First-principles data

Formula, Space group, Method, BSE-calculated electron–hole binding energy of the lowest-lying spin-singlet exciton [eV], Energy of the first bright exciton relative to the lowest singlet exciton [meV], Energy difference ΔE between the first non-dark singlet state and the lowest singlet state [meV], First bright exciton's total oscillator strength [per nm³], Lowest bright exciton oscillator strength for optimally polarised light [per nm³], Energy of the lowest singlet exciton relative to the lowest triplet [meV]
Ag2CrO4, Pnma, the Bethe-Salpeter equation (on r²SCAN's bands), 0.485, 0.000, 0.000, 0.14, 0.4, 105.0